DFT results

Within DFT-r2SCAN, substitutional platinum in austenite (Fe) (1 out of 27) is found to have a lattice constant a of 3.668 Å, a mean distance from the doped site to its 12 nearest neighbours of 2.625 Å and a change in volume per atom of 1.256 %.

Within DFT-r2SCAN, Cu substituting for Ca in Ca3PBr3 [Pm-3m] (8.33% Cu) is found to have a lattice constant a of 5.823 Å, a mean distance from the doped site to its 6 nearest neighbours of 2.815 Å and a change in volume per atom of -2.131 %.

A zirconium substitutional on titanium in tetragonal Ti2WGe2 [P4/mbm] (1 out of 12) was studied in DFT-r2SCAN, where its lattice constant a equals 6.651 Å, its lattice constant c equals 3.546 Å, its mean distance from the doped site to its 6 nearest neighbours equals 2.716 Å and its change in volume per atom equals 1.367 %.

Within DFT-r2SCAN, a fluorine substitutional on carbon (next to 3 Al and 3 Zr) in rhombohedral Al4Zr2C5 [R-3m] (1 out of 20) is found to have a lattice constant a of 3.350 Å, a lattice constant c of 41.18 Å, a mean distance from the doped site to its 6 nearest neighbours of 2.464 Å and a change in volume per atom of 0.850 %.

Within DFT-r2SCAN, Pd substituting for Nb in D022 NbAl3 [I4/mmm] (1 in 9) is found to have a lattice constant a of 3.842 Å, a lattice constant c of 8.499 Å, a mean distance from the doped site to its 12 nearest neighbours of 2.810 Å and a change in volume per atom of -0.215 %.

A phosphorus substitutional on boron in tetragonal Mg2Ir5B2Ge [P4/mbm] (1 out of 8) was studied in DFT-r2SCAN, where its lattice constant a equals 9.442 Å, its lattice constant c equals 2.951 Å, its mean distance from the doped site to its 6 nearest neighbours equals 2.264 Å and its change in volume per atom equals 1.815 %.

A scandium substitutional on indium in tetragonal InBi [P4/nmm] (1 out of 16) was studied in DFT-PBEsol, where its lattice constant a equals 4.907 Å, its lattice constant c equals 4.812 Å, its mean distance from the doped site to its 12 nearest neighbours equals 3.408 Å and its change in volume per atom equals -0.847 %.

Within DFT-r2SCAN, a zirconium substitutional on calcium in tetragonal CaRhAl5 [P4/mmm] (1 out of 4) is found to have a lattice constant a of 4.260 Å, a lattice constant c of 6.841 Å, a mean distance from the doped site to its 12 nearest neighbours of 2.953 Å and a change in volume per atom of -2.058 %.